Simulation summary

Crystal  Symmetry  System  Functional  Remark  Result
α-quartz silicon dioxide  P3₂21  Ir-on-Si substitution, charge +2, spin 1/2, about C2 symmetry, nucleus: O with 2 Si at 1.59 to 1.64 Å, 3.36 Å from the atom with the most spin, mean of 2 alike  DD-PBE0 on HSE06 geometries  -  isotropic hyperfine parameter a for ¹⁷O -0.21 MHz; ¹⁷O dipolar hyperfine coupling T (A∥ = a_iso + 2T) -1.10 MHz; ¹⁷O nuclear quadrupole coupling e²Qq/h -5.34 MHz; Voronoi atomic spin population ρ 0.004 electrons
amorphous In-Ga-Zn oxide (In:Ga:Zn = 3:2:1)  -  Zn atom (neighbours O at 1.93, 1.98, 2.00 and 2.01 Å; nearest metal In at 2.97 Å; 3.75 Å from the defect) at interstitial H (charge 0; as H on metal; nearest metals Zn at 1.7 Å, Ga at 2.5 Å, In at 2.8 Å, Ga at 2.9 Å and In at 2.9 Å)  LAK on r²SCAN geometries  a learned potential made the glass; the isotropic part lacks core polarization; this form is never the stable one in HSE06  isotropic ⁶⁷Zn hyperfine coupling constant -6.5 MHz; principal ⁶⁷Zn hyperfine coupling constant of smallest magnitude -4.6 MHz; principal ⁶⁷Zn HFCC (middle in magnitude) -6.5 MHz; ⁶⁷Zn hyperfine coupling Azz (largest-magnitude principal value) -8.4 MHz
InGaZnO₄ (amorphous)  -  Ga atom (bonded to 4 O at 1.82 to 2.05 Å), quenched, defect-free, sample ID 2  LAK on r²SCAN geometries  such values missed their lab check; a learned potential made the glass  quadrupole interaction constant C_Q of the ⁷¹Ga nucleus 28.7 MHz
rutile cell of 8 TiO₂ formula units with 2 Ti replaced with Ga and 1 O atom removed  -  lowest-energy ordering identified, epitaxial (001) film strained biaxially by +2%, P1, parent rutile axes with a ≤ b  DFT-LDA  not checked against measurements  a-axis length 4.641 Å; b-axis lattice constant 4.641 Å; lattice parameter c 2.907 Å; cell volume per formula unit 31.30 Å3; max. cell-angle deviation from 90° 1.8 °
rocksalt-TaC(001)/fcc-Cu(111) interface  -  stacking from bottom to top, 5:9 coincidence cell, strain ≤ 1%, close-packed rows rotated by 16° from one crystal to the next  r²SCAN  this method missed its lab check; an idealized interface  work of adhesion of Cu on TaC 1.91 J/m2
a parallel bilayer of PtSe2 on ZrS2 in AbC AbC stacking  -  sites lettered from the bottom, anions in capitals, strained to a common lattice  rev-vdW-DF2  not checked against measurements  valence band edge Ev relative to the vacuum above the top surface -5.789 eV; CBM vs. vacuum (top surface) -5.443 eV
gas-phase reaction SiH(NMe2)3 + HF → SiHF(NMe2)2 + HNMe2  -  -  transition-state theory on CCSD(T)//PBE0-D3(BJ)  not checked against measurements; the barrier from the reactants' complex may be much higher  log10 k_eff (s⁻¹) per molecule at 100 Pa co-reactant pressure and 200 °C 1.0; log10 k_eff (s⁻¹) per molecule at 100 Pa co-reactant pressure and 300 °C 1.3; log10 k_eff (s⁻¹) per molecule at 100 Pa co-reactant pressure and 400 °C 1.4
amorphous In-Ga-O with In:Ga = 1:2  -  Ga atom (bonded to 4 O; to 5 O without the defect; 2.64 Å from the defect) at interstitial H (charge +1; as a hydroxyl; nearest metals Ga at 2.5 Å, Ga at 2.6 Å, In at 2.7 Å, Ga at 2.7 Å and In at 2.9 Å)  r²SCAN  not checked against measurements; a learned potential made the glass; includes a lasting rearrangement of the glass; without the cell's charged background, about 0.2 eV higher per unit of positive charge; with the core hole its sign may differ  initial-state Ga 1s core-level binding energy shift relative to the Ga average in the defect-free film 0.26 eV; ΔEB(Ga 1s, initial state) with respect to the same site in the defect-free cell 0.26 eV
uncovered (110) face of molybdenum  -  C atom (bonded to 2 C and F, and to 2 Mo of the surface) of intact adsorbed hexafluorobutadiene, adsorbed at a surface density of 0.89 × 10¹⁴ per cm²  r²SCAN ΔSCF on r²SCAN+rVV10 geometries  not checked against measurements; at best metastable, as a reacted form is lower  core-level C 1s binding-energy shift (relative to C bonded to 2 C and F in gaseous C4F6, after adding the adsorbate-free surface's work function) -3.65 eV; initial-state part of the C 1s shift (relative to C bonded to 2 C and F in gaseous C4F6, after adding the adsorbate-free surface's work function) -0.03 eV; final-state (screening) part of the C 1s shift (relative to C bonded to 2 C and F in gaseous C4F6, after adding the adsorbate-free surface's work function) -3.62 eV
wurtzite AlN alloyed with Gd at 33.3% of the cation sites  -  (0001) film under +1% biaxial strain, one quasirandom Al₃₂Gd₁₆N₄₈ supercell, lowest of the unconstrained polarization-reversal paths found, 48 f.u. reversed  DFT-LDA  not checked against measurements  polarization reversal barrier 35.4 meV per formula unit
gas-phase reaction YCp3(SMe2) → YCp3 + Me2S  -  -  a collision-limit estimate on ωB97M(2)//PBE0-D3(BJ)  not checked against measurements  upper-bound log10 k(p→∞) at 200 °C, with k in s⁻¹ 10.8; upper-bound log10 k(p→∞) at 300 °C, with k in s⁻¹ 12.0; upper-bound log10 k(p→∞) at 400 °C, with k in s⁻¹ 12.9
the gas-phase dissociation ZrF2(OH) → ZrF2 + OH  -  -  r²SCAN-D4//ωB97X-D3(BJ)  not checked against measurements; a ground state's spin is unsure  bond dissociation energy (BDE) at 0 K 5.62 eV
uncovered (0001) face of ruthenium  -  surface Ru atom (bonded to 9 Ru, and to N and Ti of the adsorbate; 0.1 Å above the adsorbate-free surface's top heavy atom; one of 2 alike) beside the adsorbed product of the step Ti(NMe2)3* → Ti(NMe2)2* + NMe2* (earlier: Ti(NMe2)4 dissociates at its bond to NMe2), adsorbed at a surface density of 0.99 × 10¹⁴ per cm²  r²SCAN ΔSCF on r²SCAN+rVV10 geometries  its lab check passed, but had no case like this; the product may have lower forms  binding energy of the Ru 3d5/2 photoemission line (zero at the Fermi level, calibrated using one measured line) 279.80 eV; Ru 3d5/2 BE shift from the substrate signal -0.19 eV; Ru 3d5/2 initial-state shift vs. the substrate line -0.14 eV; Ru 3d5/2 core-level shift from the substrate line (final-state part only) -0.05 eV
OH-terminated amorphous Al₂O₃ (7.2 OH nm⁻²)  -  reaction O-H* + Zr(NMe2)4 → O-Zr(NMe2)3* + HNMe2 (Zr(NMe2)4 = tetrakis(dimethylamido)zirconium), in-plane cell area 1.11 nm²  ωB97M-V//r²SCAN+rVV10  r2SCAN+rVV10 missed its lab check on barriers; crowded by its periodic images; includes a surface proton's move; one patch of a glass that a learned potential made; the slab has a lower form  activation energy from the adsorbed state 0.34 eV
amorphous oxide with a metal composition of In:Ga:Zn = 4:2:3  -  O atom (bonded to 4 In; 3.10 Å from the defect) at interstitial H (charge -1; as H on metal; nearest metals Zn at 1.6 Å, In at 2.1 Å, In at 2.9 Å, In at 3.0 Å and In at 3.1 Å)  r²SCAN  not checked against measurements; a learned potential made the glass; usually not the lowest form at this charge; without the cell's charged background, about 0.2 eV higher per unit of positive charge; with the core hole its sign may differ  initial-state O 1s core-level binding energy shift relative to the O average in the defect-free film -0.32 eV; ΔEB(O 1s, initial state) with respect to the same site in the defect-free cell -0.15 eV
clean (100)-oriented TiN surface  -  Cl atom (bonded to Ti of the surface) of the adsorbed product of the step SiMe3Cl → SiMe3* + Cl*, adsorbed at a surface density of 0.86 × 10¹⁴ per cm²  r²SCAN on r²SCAN+rVV10 geometries  the product may have lower forms  ground-state QTAIM charge of Cl -0.73 e; Bader charge of Cl with the core hole (hole charge included) -0.03 e; increase in the adsorbate's Bader electron population with the core hole (an overestimate of the charge transfer) 0.35
amorphous HfO2 with 6.7 OH per nm²  -  reaction O-H* + HfCl4 → O-HfCl3* + HCl at a full inhibitor layer of iodoethane (bound by EtI → C2H5* + I*; 1.7 per nm²), 1.19 nm² cell, gas at 10 Pa  transition-state theory on HSE06-D3(BJ)//r²SCAN+rVV10  not checked against measurements; one patch of a glass that a learned potential made; with estimated vibrations  log10 of net reaction events per site per second at 150 °C, disregarding competing reactions -2.1; log10 of net reaction events per site per second at 250 °C, disregarding competing reactions 0.8; log10 of net reaction events per site per second at 350 °C, disregarding competing reactions 2.8
Cu native-oxide surrogate, Cu₂O(100) with 5.6 bridging OH per square nanometer  -  reaction AlMe3 → C3H8Al* + H* (by C-H scission; AlMe3 = trimethylaluminium), in-plane cell area 1.43 nm²  rev-vdW-DF2//r²SCAN+rVV10  not checked against measurements  reaction energy from the separated reactants to the adsorbed products -0.71 eV
gallium(III) phosphide  P6₃mc  (0001) lamella of four cubic-stacked layers, interface pair recurring every 57 Å  TASK on r²SCAN geometries  not checked against measurements; a shift away from the gap comes only from the repetition  computed band gap reduction -0.023 eV; ΔEv relative to the perfect crystal -0.011 eV; conduction-band-edge shift with respect to the defect-free crystal, ΔE_CBM 0.012 eV
H-covered diamond(001)-2×1  -  reaction CH3(g) + H* → CH4(g) (abstraction by a radical) at a surface C atom, in-plane supercell area 1.01 nm²  r²SCAN+rVV10  not checked against measurements  precursor-state adsorption energy before reaction (negative = bound) -0.12 eV; reaction energy from separated reactants to separated products -0.11 eV; reaction energy ΔE, separated reactants → adsorbed products (before desorption) -0.24 eV; product desorption energy 0.14 eV
gaseous aluminium trichloride (AlCl3)  -  Al atom (bonded to 3 Cl), isolated-molecule calculation  r²SCAN+rVV10  -  bond distance R(Al–Cl) 2.07 Å
bare Co(0001)  -  MoCl5 adsorbed on a full inhibitor layer of acetylacetone (enol) (bound by Hacac → C5H7O2* + ½ H2; 2.7 per nm²), 1.47 nm² cell  transition-state theory on r²SCAN+rVV10  not checked against measurements; each molecule is taken to wait as the bound ion; the adsorbed precursor is ionized, so this holds only at about one per cell; the inhibitors move aside, over an unknown barrier; with estimated vibrations  Arrhenius activation energy Ea,des for desorption of the intact molecule, T = 400 °C 1.94 eV; lg(A/s⁻¹) for desorption of the undissociated molecule, T = 400 °C 16.8; log10 of the molecular desorption rate constant in s⁻¹ at 250 °C -1.9; log10 of the molecular desorption rate constant in s⁻¹ at 400 °C 2.3; log10 of the molecular desorption rate constant in s⁻¹ at 550 °C 4.9
baddeleyite (zirconium oxide)  -  Cl-on-O substitution, global-minimum configuration found for each charge state  DD-r²SCAN  not checked against measurements  lowest principal value of the elastic dipole tensor for q = -1, EF = E_VBM (positive = expansive) 2.5 eV; elastic dipole tensor, middle principal component, q = -1, EF at VBM, positive if the defect expands the lattice 11.0 eV; largest principal value of the elastic dipole tensor in charge state -1 with the Fermi level at the VBM (positive for lattice expansion) 21.3 eV
bcc Mo(110) / δ-Ni2Si(010) junction  -  stacking from bottom to top, 9:2 coincidence cell, strain ≤ 2.4%, close-packed rows rotated by 6° from one crystal to the next  PBEsol + Landauer transport  the same calculation in r2SCAN missed its lab check on sharp joins of pure metals; an idealized interface  resistance–area product (RA) 1.76 fΩ m²; ⟨R⟩ for electrons impinging from the bottom Mo lead 70.2 %; mean electron reflection probability for incidence from the upper Ni₂Si 51.6 %; Landauer conductance per unit area 0.3461 ×10¹⁵ S/m²
bare Mo(110) vs. the (0001) face of β-Si₃N₄ with 6.0 OH and 6.0 NH per nm²  -  initial uptake of MoCl5 after the inhibitor acetylacetone (enol) (100 Pa; a full layer wherever it stays), P_prec = 10 Pa  transition-state theory on r²SCAN+rVV10 (no better than guessing on published processes)  this method missed its lab check on sticking probabilities; first steps on ideal surfaces, not a film's selectivity; the limits are for a further step that takes 1 s or no time; the slab has a lower form; this approach missed its lab check on selectivity; uptake on Mo(110) is rough; uptake on hydroxylated Si3N4 may be too high  lower bound on log10 of the Mo(110):hydroxylated Si₃N₄ uptake-rate ratio at 250 °C 0.0; lower bound on log10 of the Mo(110):hydroxylated Si₃N₄ uptake-rate ratio at 400 °C -1.7; lower bound on log10 of the Mo(110):hydroxylated Si₃N₄ uptake-rate ratio at 550 °C -3.9; upper limit of log10 of the uptake rate on Mo(110) over that on hydroxylated Si₃N₄ at 250 °C 4.8; upper limit of log10 of the uptake rate on Mo(110) over that on hydroxylated Si₃N₄ at 400 °C 4.8; upper limit of log10 of the uptake rate on Mo(110) over that on hydroxylated Si₃N₄ at 550 °C 4.1
one adsorbed Cu atom on an Rh(111) substrate  -  -  r²SCAN+rVV10  this method missed its lab check on barriers; the slab's magnetism may be an artefact  hopping diffusion barrier E_hop along the lowest-barrier direction 0.120 eV
amorphous oxide with a metal composition of In:Ga:Zn = 2:1:1  -  O atom (bonded to 2 In and 1 Ga; 3.18 Å from the defect) at an O vacancy (charge 0; the missing O was bonded to 2 Ga and 1 Zn; nearest metals Ga at 1.4 Å, Ga at 1.5 Å, Zn at 2.1 Å, Ga at 2.8 Å and Ga at 3.7 Å)  HSE06 on r²SCAN geometries  such values missed their lab check; a learned potential made the glass  ¹⁷O quadrupole coupling C_Q (eQV_zz/h) -4.73 MHz
two-atom system of uncharged Mn and Ag in free space  -  silver projectile, manganese target at rest, energies in the laboratory system, classical scattering by the repulsive branch of the lowest state identified  scalar-relativistic r²SCAN  not checked against measurements  nuclear contribution to the stopping cross section at 296 eV 544 eV Å²; nuclear contribution to the stopping cross section at 889 eV 998 eV Å²; nuclear contribution to the stopping cross section at 2963 eV 1840 eV Å²; nuclear contribution to the stopping cross section at 8890 eV 2960 eV Å²
β-Si₃N₄(10-10) slab capped with 4.5 NH₂/nm² and 4.5 NH/nm²  -  etch step (*N)3Si(NH2) + HF(g) + HF(g) → (*N)2SiF(NH2) + *NH + HF(g) (HF breaking the Si-N back bond, with a second HF as the proton's relay), A_cell = 1.32 nm²  HSE06-D3(BJ)//r²SCAN+rVV10  r2SCAN+rVV10 missed its lab check on barriers; a higher saddle may lie on the way; a lower adsorbed state, with the proton already passed, may exist; a lower path may exist; a proton is already shared or passed in the adsorbed state; the saddle covers only a later part of the step  activation barrier relative to the adsorbed reactants 2.12 eV
two-atom system of uncharged Ag and Os in free space  -  spin treatment: unrestricted, state: lowest found  scalar-relativistic r²SCAN  -  excess of α over β electrons at an interatomic distance of 1 Å 3; excess of α over β electrons at an interatomic distance of 1.1 Å 3; excess of α over β electrons at an interatomic distance of 1.2 Å 3; excess of α over β electrons at an interatomic distance of 1.3 Å 3; excess of α over β electrons at an interatomic distance of 1.4 Å 3; excess of α over β electrons at an interatomic distance of 1.5 Å 3
electron-impact ion-pair formation of Pt⁺ and Br⁻ from gas-phase PtBr  -  -  r²SCAN-D4//ωB97X-D3(BJ)  not checked against measurements  reaction threshold energy from thermochemistry at 0 K 8.84 eV
a parallel bilayer of InSe in AbbA BccB stacking  -  at -4% biaxial strain, sites lettered from the bottom, anions in capitals  rev-vdW-DF2  not checked against measurements  potential step ΔV (upper minus lower vacuum) -17.0 mV; interlayer shear mode frequency in the rigid-layer approximation 11.8 cm^-1; rigid-layer compressional mode frequency 22.7 cm^-1; average electrostatic potential at the top-layer atoms relative to the bottom-layer atoms -16.4 mV